Calculated properties

β-Ga$_2$O$_3$, complex of lithium replacing gallium and an interstitial lithium atom, in its lowest form at each charge | hybrid DFT (HSE06) (remark: not checked against measurements) | change in formation energy at a hydrostatic volume change of -1.5% (charge -1, Fermi level at the valence band top) 119 meV | change in formation energy at a hydrostatic volume change of +1.5% (charge -1, Fermi level at the valence band top) -120 meV | change in formation energy at -2% biaxial strain in the (001) plane (charge -1, Fermi level at the valence band top) 347 meV | change in formation energy at +2% biaxial strain in the (001) plane (charge -1, Fermi level at the valence band top) -422 meV | change in formation energy at -1% strain under uniaxial stress along [100] (charge -1, Fermi level at the valence band top) 95 meV | change in formation energy at +1% strain under uniaxial stress along [100] (charge -1, Fermi level at the valence band top) -100 meV
(Ba, Mo)-codoped t-HfO$_2$ (P42/nmc) with dopants on 6.25% and 6.25% of cation sites, respectively, stress-free, one quasi-random Hf28Ba2Mo2O64 cell | hybrid DFT (HSE06) (remark: the same calculation in r2SCAN+rVV10 missed its lab check; the tetragonal cell is distorted, and is tetragonal only on average) | mean static permittivity (at fixed strain) 32.7 | lowest principal static permittivity (at fixed strain) 22.9 | middle principal static permittivity (at fixed strain) 35.4 | highest principal static permittivity (at fixed strain) 39.7
(In, Ta)-codoped t-HfO$_2$ (P42/nmc) with dopants on 6.25% and 6.25% of cation sites, respectively, stress-free, one quasi-random Hf28In2Ta2O64 cell | DFT (r2SCAN) (remark: not checked against measurements) | shortest edge of the pseudocubic cell 5.068 Å | middle edge of the pseudocubic cell 5.070 Å | longest edge of the pseudocubic cell 5.225 Å
water-solvated [MoO$_2$(H$_3$SiO$_4$)$_2$(H$_2$O)$_2$] complex, octahedral, singlet, ligand bound by 2 O, protonated at O ×6; ligand, in any protonation state: silicate | B3LYP-D4/C-PCM with 12 explicit outer waters | mean bond length from Mo to the ligand's O 1.914 Å | mean bond length from Mo to oxo 1.711 Å | mean bond length from Mo to water 2.369 Å | number of hydrogen bonds donated to the outer waters 6 | number of hydrogen bonds accepted from the outer waters 5
the reaction AlCl3F* → AlCl2F* + Cl* on Al-terminated Al3Ti(110) | r2SCAN+rVV10//rev-vdW-DF2 (remark: this method puts whole depositions too far uphill) | reaction energy (each species adsorbed separately) -0.27 eV
surface reaction CCHCH$_2$CHCCH$_2$CH$_2$CO* + O* ⟶ CCHCH$_2$CHCCHCH$_2$CO* + OH* on the Ir(111) slab | r2SCAN+rVV10//rev-vdW-DF2 (remark: not checked against measurements) | reaction energy (each species adsorbed separately) 0.13 eV
F_O in low-density a-InGaZnO$_4$ (5.24 g/cm³), at an O site originally bonded to Zn at 2.00 Å, In at 2.04 Å, In at 2.05 Å | DD-PBE0 (remark: a learned potential made the glass; not checked against measurements; one site in one model) | transition level below conduction band (+1/-1) -0.03 eV
aqueous conversion of [Cu(C3H4N2)(H2O)5]²⁺ (octahedral, doublet, ligand bound by 1 ring N, protonated at ring N) to [Cu(C3H4N2)(H2O)4]²⁺ (square pyramidal, doublet, ligand bound by 1 ring N, protonated at ring N), balanced by liquid water; ligand, in any protonation state: pyrazole | r2SCAN-D4/SMD//B3LYP-D4 with no outer waters (remark: not checked against measurements) | standard Gibbs energy change at 25 °C 6.8 kJ/mol
amorphous SiO$_2$ with 4.1 OH/nm², loss peak (mostly the O-H stretch of OH bonded to Si) in the infrared difference spectrum (after less before, reacting groups only, field normal to the surface, 20 cm-1 line width) of the step O-H* + SiMe3Cl → O-SiMe3* + HCl, 1.5 nm² cell | r2SCAN+rVV10 (remark: such values missed their lab check in r2SCAN+rVV10; one small patch, and a learned potential made the glass; the product may have lower forms) | harmonic wavenumber 3849 cm-1
gaseous bis(cyclopentadienyl)strontium (SrCp2), Sr atom (bonded to 10 C), isolated molecule | RPBE ΔSCF on r2SCAN+rVV10 geometries (remark: its lab check passed, but lacked some of these elements; its calibration, in a metal, may not carry over) | core-level Sr 3d5/2 binding energy (from the vacuum level, calibrated to one measured line) 139.68 eV
the gas-phase dissociation GaMe(NMe2)2 → GaMe(NMe2) + NMe2 | B2GP-PLYP-D3(BJ)//ωB97X-D3(BJ) (remark: not checked against measurements) | bond dissociation energy at 0 K 3.24 eV
gaseous WOS2⁺, doublet, rearranged, cation of: oxodisulfidotungsten | ωB97X-D3(BJ) | zero-point energy 0.180 eV
amorphous In-Ga-Zn oxide (In:Ga:Zn = 1:4:1), O atom (neighbours Ga at 1.89 Å (which has 4 O), Ga at 1.90 Å (5 O), In at 2.18 Å (6 O)), defect-free, quenched sample 1 | LAK ΔSCF on r2SCAN geometries (remark: not checked against measurements; a learned potential made the glass) | core-level O 1s binding-energy shift (relative to its element's mean in the defect-free film) 0.06 eV
BN in F-43m, vacancy of B, charge 0, spin 3/2, about Td symmetry, nucleus: N with 4 B at 1.56 to 1.58 Å, 2.45 Å from the atom with the most spin, mean of 12 alike | PBEsol on HSE06 geometries | isotropic ¹⁴N hyperfine coupling a 1.94 MHz | axial ¹⁴N hyperfine coupling b (A∥ = a + 2b) 0.91 MHz | quadrupole coupling eQVzz/h of ¹⁴N 0.23 MHz | net spin on the atom (in its Voronoi cell) 0.043 electrons
4H-SiC(0001) with single-bilayer steps and hydrogen passivation everywhere but the reaction site, reaction Al(CH3)3(g) → Al(CH3)2* + CH3* (dissociative adsorption) at two neighbouring atoms of a step's edge (bare C and bare C), 2.62 nm² cell | r2SCAN+rVV10 (remark: this method missed its lab check on barriers; a barrierless path may exist; a lower path may exist; a spin crossing wasn't calculated; its electronic state is in doubt) | activation barrier (from the adsorbed state) 1.16 eV | transition-state energy (relative to the separated reactants) 0.67 eV | reverse barrier 3.84 eV | overall barrier (largest rise from any state to a later one) 1.16 eV
freestanding ($\bar{1}$01)-oriented monoclinic HfO$_2$ (P21/c) thin film with a thickness of 16 cation layers, bare | PBEsol on r2SCAN+rVV10 geometries (remark: not checked against measurements) | surface energy (mean of both faces) 1.49 J/m² | energy relative to the bulk monoclinic (P21/c) phase 202.1 meV per cation | magnitude of the difference between its faces' vacuum levels 0.00 eV
clean Mo(110) surface, reaction AlEt3 → C6H14Al* + H* (by C-H scission; AlEt3 = triethylaluminium) at a full inhibitor layer of butanethiol (bound by BuSH → C4H9S* + ½ H2; 5.9 per nm²), less one molecule per cell,, 1.54 nm² cell | optB88-vdW//r2SCAN+rVV10 (remark: not checked against measurements; the inhibitors move aside, over an unknown barrier) | reaction energy (from the separated reactants to the adsorbed products) 0.97 eV
acetone adsorbed on Si(100)-(2×1), with one Cl on each dimer atom, coverage 0.85 per nm², reacted: its O on 1 Si, 1 of its C on 1 Si, inserted into a surface bond, and in the surface 1 Si-Si bond opened | rev-vdW-DF2//r2SCAN+rVV10 (remark: not checked against measurements; other products may be lower) | reactive adsorption energy from the gas (negative if exothermic) -0.50 eV
I loss from adsorbed SiH$_2$I$_2$ to give SiH$_2$I* and I* on the Ni/Si termination of NiSi(111) in the presence of preadsorbed Si (2.6 atoms nm⁻²), 1.16 nm² cell | harmonic transition-state theory on RPBE//rev-vdW-DF2 (remark: the reactant is unbound in this method, so this means little) | log10 of the forward rate constant in s⁻¹ (200 °C) 7.6 | log10 of the forward rate constant in s⁻¹ (300 °C) 8.4 | log10 of the forward rate constant in s⁻¹ (400 °C) 9.0
w-ZnO(10$\bar{1}$0) (wurtzite) following HBr adsorption on the clean surface to θ = 4.5 nm⁻², reaction HBr(g) → HBr(surface, split or whole), 1.34 nm² cell | RPBE//r2SCAN+rVV10 (remark: not checked against measurements) | mean reaction energy (from zero up to this coverage) -1.81 eV | mean reaction energy (from 3.0 per nm² up to this coverage) -1.61 eV
the gas-phase dissociative electron attachment e⁻ + MoS2 → MoS⁻ + S | ωB97M-V//ωB97X-D3(BJ) (remark: not checked against measurements) | thermochemical threshold energy at 0 K 2.93 eV
clean Pd(111) surface, Mo atom (in ClMoO2; bonded to 2 O and Cl, and to 2 Pd of the surface) of the adsorbed product of the step MoO2Cl2 → MoO2Cl* + Cl*, coverage 0.95 per nm² | r2SCAN ΔSCF on r2SCAN+rVV10 geometries (remark: not checked against measurements; the product may have lower forms; less sure for a transition metal in a compound) | core-level Mo 3d5/2 binding-energy shift (relative to Mo bonded to 2 O and 2 Cl in gaseous MoO2Cl2, after adding the adsorbate-free surface's work function) -4.52 eV | initial-state part of the Mo 3d5/2 shift (relative to Mo bonded to 2 O and 2 Cl in gaseous MoO2Cl2, after adding the adsorbate-free surface's work function) -1.08 eV | final-state (screening) part of the Mo 3d5/2 shift (relative to Mo bonded to 2 O and 2 Cl in gaseous MoO2Cl2, after adding the adsorbate-free surface's work function) -3.44 eV
Rh_Pt in free-standing monolayer 1T-PtS$_2$ | r2SCAN+rVV10 | most stable charge with Fermi level in mid gap -1 e
barium-doped Hf$_{0.5}$Zr$_{0.5}$O$_2$ in the polar Pca2_1 phase, Ba on 3.12% of cation sites with compensating V_O on 1.56% of O sites, (111) film at +1% biaxial strain, one quasi-random Zr16Hf15BaO63 cell, single domain, axis 1 the long one and 3 along the polarization as counted from fluorite | DFT (LDA) (remark: not checked against measurements) | piezoelectric constant e33 -1.50 C/m² | piezoelectric constant e31 -1.36 C/m² | piezoelectric constant e32 -1.65 C/m² | piezoelectric constant e15 -0.22 C/m² | piezoelectric constant e24 0.66 C/m²
gas-phase reaction Al(NCO)3 → Al(NCO)2 + NCO | a collision-limit estimate on ωB97M(2)//PBE0-D3(BJ) (remark: not checked against measurements) | log10 of an upper bound on the high-pressure rate constant in s⁻¹ (200 °C) -38.0 | log10 of an upper bound on the high-pressure rate constant in s⁻¹ (300 °C) -28.1 | log10 of an upper bound on the high-pressure rate constant in s⁻¹ (400 °C) -21.1
hexagonal Li$_2$ZnGe in P6$_3$/mmc, r2SCAN structure | LAK | mean Fermi velocity 7.37 ×10⁵ m/s
wurtzite GaN with Y on 33.3% of the cation sites, (0001) film at -2% biaxial strain, one quasi-random Ga32Y16N48 cell, uniform polarization reversal through the layered hexagonal structure | HSE06 on r2SCAN+rVV10 geometries | calculated band gap (at the transition state) 2.56 eV
gas-phase dissociation GaMeF⁻ → GaMe + F⁻ | ωB97M-V//ωB97X-D3(BJ) (remark: not checked against measurements) | dissociation energy at 0 K 2.29 eV
gas-phase reaction Si(nBu)Cl3 → SiHCl3 + C4H8, C4H8: 1-butene | PBE0-D3(BJ) (remark: not checked against measurements) | reaction enthalpy at 298 K 151.9 kJ/mol | reaction entropy at 298 K and 1 bar 167 J/(mol K)
substitutional fluorine impurity (F_O) in an amorphous oxide of Ga and Zn in the atomic ratio 1:2, charge -1, as a fluoride ion, with two electrons trapped near it, with F bonded to Ga at 1.87 Å, Zn at 2.07 Å | DFT (r2SCAN) (remark: a learned potential made the glass; in a larger cell the conduction band may take its electrons) | highest harmonic wavenumber of the defect's atoms, with the host held 452 cm-1 | Bader charge of that F -0.80 e
scandium-doped ZrO$_2$ in the polar Pca2_1 phase, Sc on 6.25% of cation sites with compensating V_O on 1.56% of O sites, (111) film at -2% biaxial strain, one quasi-random Zr30Sc2O63 cell, uniform polarization reversal with oxygen crossing the cation planes, through Pbcm | r2SCAN+rVV10 | mean travel of the anions relative to the cations 0.686 Å | effective charge of an anion over its travel -2.00 e
aqueous oxidation of the Si-Si bond of Si(SiH3)(NH2)(OH)-SiH3 (a cluster model of silicon with nitrogen) by peracetic acid, 3 further explicit waters, etchant at 1 mol/L, multistep oxidation | PBE0-D3(BJ)/SMD//B3LYP-D4 (remark: this method missed its lab check) | Gibbs energy barrier at 25 °C (largest rise from the reactants or any minimum reached first) 41.7 kJ/mol | log10 of the Eyring rate per bond in s⁻¹ (25 °C, 1 mol/L of etchant) 5.5